Calculated properties

compound, method, remark, result
antiphase boundary on (1 1 0) with displacement vector 1/2[1 -1 0] in L12 Al3Sc, GGA-PBEsol, not checked against measurements, antiphase boundary (APB) energy 0.593 J m-2
OsAl (CsCl type) fault set up as an APB on (1 2 1) with shift vector 1/2[1 -1 1] and ending at a shift close to [0.62 -0.62 0.62], r²SCAN, not checked against measurements; it slid to another displacement vector as it relaxed, antiphase boundary (APB) energy 0.568 J m-2
1/2[1 -1 1] APB on the (3 1 0) plane of CsCl-type IrAl, RPBE, not checked against measurements, antiphase boundary (APB) energy 1.824 J m-2
"a fault with a vector of about [0.44 -0.38 0.5], which began as the Al-rich antiphase boundary on (2 1 0) with displacement vector 1/2[1 -1 1] in CsCl-type RhAl", GGA-PBEsol, not checked against measurements; it slid to another displacement vector as it relaxed, E_APB with the Al chemical potential fixed at its elemental value 0.684 J m-2
antiphase boundary on (1 1 1) with displacement vector 1/2[1 -1 0] in L12 Al3Lu, RPBE, not checked against measurements, antiphase boundary (APB) energy 0.519 J m-2
the Sc-rich antiphase boundary on (2 1 0) with displacement vector 1/2[1 -1 1] in CsCl-type ScAl, r²SCAN, not checked against measurements, E_APB with the Al chemical potential fixed at its elemental value 0.852 J m-2
antiphase boundary on (0 1 1) with displacement vector 1/2[1 0 0] in fluorite AuAl2, GGA-PBEsol, not checked against measurements, antiphase boundary (APB) energy 0.603 J m-2
aluminum-rich antiphase boundary in CsCl-type NiAl lying on (1 1 1) with a phase shift of 1/2[1 -1 1], r²SCAN, not checked against measurements, E_APB with the Al chemical potential fixed at its elemental value 0.290 J m-2